formula & space group & system & method & lowest antisite-pair formation energy from a machine-learning interatomic potential [eV] & relative energy of the lowest alternative ordering in a small cell (MLIP) [meV atom⁻¹] \\
\hline
orthorhombic Ti2Sc2B5C & Cmcm, no. 63 & pair: Sc Ti & a learned potential & -0.49 & -1 \\
monoclinic ZrMgCu2O4 & P2/m, no. 10 & pair: Mg Zr & a learned potential & 0.40 & -13 \\